Computed values

compound & symmetry & case & method & remark & result \\
\hline
ZrTiPd2 & P4/mmm & -0.5% biaxial strain in the (001) plane & DFT-PBEsol & - & density of states within about 0.2 eV of the Fermi level 0.961 states/eV per atom; mean Fermi velocity 3.656 10⁵ m/s; energy relative to the unstrained cell 0.373 meV/atom; mean in-plane stress, positive in tension -0.617 GPa \\
O2 Pb1 & Pnma, orthorhombic & uniaxial strain ∥ [010]: +2% & DFT (r2SCAN) & doubtful: the average over energy may be far from the value at the Fermi level itself, and can even change the other way & density of states within about 0.4 eV of the Fermi level 0.534 states/eV per atom \\
Co2 Ge1 Mo2 Si3 & P4mm, tetragonal & - & DFT-PBEsol & - & density of states within about 0.2 eV of the Fermi level 0.793 states/eV per atom \\
Co1 Ir1 Zn6 & Pmm2, orthorhombic & - & DFT (r2SCAN) & - & bulk modulus 148 GPa \\
SrFeCr2O8 & P-3m1 & - & DFT-PBEsol & - & net moment 0.33 μB per atom \\
TiRh7 & Fm-3m & -1% biaxial strain in the (110) plane & WC & doubtful: the k-mesh, or the interpolation on it, may be too coarse & density of states within about 0.2 eV of the Fermi level 0.869 states/eV per atom \\
Pt2Al3 & P-3m1 & - & DFT-PBEsol & - & volume 15.9 Å³ per atom \\
C2 Cr3 N4 W3 & P3m1, trigonal & lattice fixed to that of Nb$_{3}$Cr$_{3}$C$_{2}$N$_{4}$ & PBEsol+DMFT & - & largest lasting moment of a d shell in the paramagnet 2.770 μB; largest instantaneous moment of a d shell 3.032 μB \\
Ta3Co4Ge2Si2 & Immm & - & DFT-PBEsol & without LO-TO splitting & top optical phonon 460 cm⁻¹ \\
Ru3Ga2B2 & Cmmm & on the lattice of Ru3Al2B2 & TM & - & calculated band gap 0.00 eV \\
Cu1 Ta1 Ti1 & P4/nmm, tetragonal & lattice fixed to that of HfTiCu & DFT (r2SCAN) & - & density of states within about 0.2 eV of the Fermi level 1.160 states/eV per atom \\
Br1 H3 Sn1 & Cmc2$_{1}$, orthorhombic & - & rVV10 & - & hole mass (harmonic mean over directions) 1.117 m_e \\
CH$_{4}$N$_{2}$S & P2$_{1}$2$_{1}$2, orthorhombic & at 0.5 gigapascals & M06-SX & - & mean electron mass 1.01 electron masses \\
MgIn2SiSe6 & R-3 & on the lattice of MgLa2SiSe6 & DFT-PBEsol & - & density of states within about 0.2 eV of the Fermi level 0.165 states/eV per atom \\
Mn1 O8 Ti3 & R-3m, rhombohedral & - & hybrid DFT (HSE06) & - & largest spin moment on one atom 3.000 μB; median energy of the optical transitions 7.332 eV \\
Al3 Cu1 Ir1 Ni1 Sc3 & P-62m, hexagonal & - & PET-OMat-S (machine-learned potential) & - & shear modulus (Hill average) 24.12 GPa; Young's modulus (Hill average) 67.22 GPa; elastic constant C11 128.6 GPa; elastic constant C12 82.32 GPa; elastic constant C13 101.0 GPa; elastic constant C33 120.4 GPa \\
Pb3 Se9 Sr1 Ta2 & P-3m1, trigonal & - & M06-2X & - & calculated smallest direct gap 3.290 eV \\
Mg3 Mo1 O6 & C2/m, monoclinic & - & hybrid DFT (HSE06) & - & mean distance from the Mg site to its first shell of neighbours 2.094 Å \\
Cl3 Cu1 Mg1 & R-3, rhombohedral & - & vdW-DF-cx & - & calculated smallest direct gap 3.051 eV \\
C3 In1 N6 Sc1 & Cm, monoclinic & - & PET-OMat-S (machine-learned potential) & - & shear modulus (Hill average) 36.58 GPa; Young's modulus (Hill average) 90.70 GPa; Poisson's ratio (Hill average) 0.240; longitudinal speed of sound in a polycrystal 5.519 km/s; transverse speed of sound in a polycrystal 3.228 km/s; elastic Debye temperature 465.1 K \\
tetragonal Pt$_{2}$Si & - & - & r2SCAN+SOC & - & density of states within about 0.2 eV of the Fermi level 0.253 states/eV per atom \\
CuAl2AsSe2 & I-4m2 & on the lattice of CuAl2PSe2 & DFT-PBEsol & - & mean electron mass 0.18 electron masses \\
Br2 Cl2 Mg1 Tl2 & I4/mmm, tetragonal & - & r2SCAN+SOC & - & hole mass (harmonic mean over directions) 0.827 m_e \\
Cd6HfO8 & Fm-3m & at 2 GPa & hybrid DFT (HSE06) & - & volume 13.7 Å³ per atom \\